Computed values

[r²SCAN] HfSiC2 (space group P6_3mc): volume per atom = 13.1 A^3/atom